Calculated properties

SCAN run on cubic KNbSe3 [Pm-3m] finished: average DOS within approximately ±0.2 eV of the Fermi level = 0.449 states/eV per atom
LDA (VWN) run on tetragonal FePt2Ni [P4/mmm], biaxial ε∥ = +1.5%, (001) plane finished: average DOS within approximately ±0.2 eV of the Fermi level = 0.972 states/eV per atom, ⟨vF⟩ = 2.956 10⁵ m/s, near-EF spin polarization = -56.58 %, highest spin moment of any atom = 3.122 μ_B
rVV10 run on monoclinic V2Se3 [C2/m] (remark: doubtful: the average over energy may be far from the value at the Fermi level itself, and can even change the other way) finished: average DOS within approximately ±0.2 eV of the Fermi level = 0.471 states/eV per atom
rev-vdW-DF2 run on trigonal Ac2SiBr2 [P-3m1] (remark: doubtful) finished: mh* (harmonic average over directions) = 0.511 m₀
PET-OMAD-S+D3(BJ) (machine-learned potential) run on trigonal MgHgCdS3 [P3m1] finished: lowest zone-center optical phonon frequency (negative if imaginary) = 25.03 cm⁻¹
DFT (r2SCAN) run on orthorhombic Li2InBS4 [Ama2] finished: ΔEf = -0.97 eV per atom
DFT (r2SCAN) run on Pt4Ag3Sn [I4/mmm], +2.4% biaxial strain in the (110) plane finished: cell volume per atom = 16.9 A^3/atom
hybrid DFT (HSE06) run on tetragonal Nb2Rh2In [I4/mmm] (remark: doubtful: it relaxed to a cell whose proportions differ from the given one's by over 8%) finished: theoretical VBM–CBM gap = 0.00 eV